r2SCAN predicts that the Ru (11$\bar{2}$3) grain boundary (structure 2) with C at interstitial site 1 has an excess volume of 0.408 angstrom and a RA of 0.675 fΩ m². r²SCAN (CP2K, on a learned potential's structure, mesh ang: 28, transmission mesh ang: 130) predicts that the O-doped Ru (21$\bar{3}$0) GB (substitutional, loose site) has a RA of 0.708 fΩ m². r²SCAN (our DFT code, free layers: 2, k points: 12, layers: 4) predicts that O$_2$ on the clean (0001) surface of ruthenium has an energy barrier for O$_2$ dissociation of 0.00 eV, a dissociative chemisorption energy ΔE$_{diss}$ of O$_2$ of -5.80 eV and a work function of the surface before the arrival of O$_2$ of 5.05 eV. r2SCAN gives a Σ5(310) grain boundary in Mo with C at interstitial sites 1 and 3 and substitutional C at the compressed site an excess volume of 1.27 angstrom and a RA of 2.174 fΩ m². LDA (VASP, on a learned potential's structure, mesh ang: 32) predicts that a (10$\bar{1}$1) grain boundary in ruthenium doped interstitially with sulfur at position 2 has a segregation energy per defect of -1.17 eV and a specific grain-boundary energy of -0.8 J/m2. r2SCAN predicts that an amorphous Ti$_{0.33}$(Si,Ge)0.67 contact to Si$_{0.5}$Ge$_{0.5}$ (sample 2) with one Ge atom in the film (site 1, coordinated to 1 Ti and 4 Ge) replaced by P has a volume increase due to the dopant of -2.63 Å3, an energy retained once the dopant has been removed of 0.00054 eV and an unrecovered volume change after removing the dopant (magnitude) of 0.0075 Å3. LDA (VASP, on a learned potential's structure, mesh ang: 45) predicts that a Σ5 CSL boundary in Mo with a (210) boundary plane has a specific grain-boundary energy of 2.157 J/m2. r²SCAN (VASP, cutoff ev: 450, mesh ang: 32) predicts that the Σ5(310) grain boundary of Co doped interstitially with C at site 1 has a segregation energy per defect of -0.91 eV and a specific grain-boundary energy of 0.66 J/m2. r²SCAN (our DFT code, lead ang: 30, mesh ang: 32, transmission mesh ang: 130) predicts that the Σ5(310) grain boundary of Co doped interstitially with S at site 1 has a RA of 1.227 fΩ m². kinetic Monte Carlo on r²SCAN (VASP) gives oxygen on the (111) face of aluminum after a 1000-langmuir dose of O$_2$ at 250 K an oxygen coverage of 0.99 ML. HSE06 (CP2K, on relaxed structures, relaxer: hse06) gives the B diffusion step along Si⁰–Si²⁺–O for entry 28 of Si(001)–SiO$_2$ interface model A (Si–Si separation of 2.35 Å, Si–O–Si angle of 141 degrees) a final-state energy relative to the initial state of the hop of 0.110 eV. r²SCAN (VASP, four layers) gives oxygen on a monolayer of Tc on Pt on Pd(111) an O adatom adsorption energy (1/4 ML) of -3.97 eV.